formula; symmetry; method; spectrally averaged (700–1350 nm) volume-normalised absorption of a small nanosphere in water [μm² per μm³]; spectrally averaged (400–700 nm) volume-normalised absorption of a small nanosphere in water [μm² per μm³]
tetragonal Ni₄LiO₅; I4/m, No. 87; r²SCAN; 16.0; 12.2